First-principles data

We ran GGA-PBEsol on rock-salt GaN co-doped with 25 at.% Zn and 25 at.% Hf (cation basis) (stress-free, one quasi-random Ga24Zn12Hf12N48 cell) (remark: not checked against measurements) and found that its a-axis length is 4.351 angstrom.